Simulation summary

[DFT-r2SCAN] Nb (Im-3m, cubic), under (112)[-1-11] shear, all other stress components relaxed: interatomic distance of the Nb-Nb neighbours stretched most by the load at 0% strain in shear = 3.303 Å, interatomic distance of the Nb-Nb neighbours stretched most by the load at 1.4% strain in shear = 3.310 Å